Calculated properties

Calculations on a surface Ir atom (bonded to 9 Ir, and to Cl of the adsorbate; 1.2 Å below the adsorbate-free surface's top heavy atom) beside intact adsorbed AlMeCl2 on O-covered Ir(111) (0.25 ML, fcc sites, 2×2) (coverage 0.98 per nm²) with RPBE ΔSCF on r²SCAN+rVV10 geometries (remark: its lab check passed, but had no case like this; at best metastable, as a reacted form is lower) yield a core-level Ir 4f7/2 binding energy (from the Fermi level, calibrated to one measured line) of 60.45 eV and a core-level Ir 4f7/2 binding-energy shift (relative to the substrate's own line) of -0.36 eV.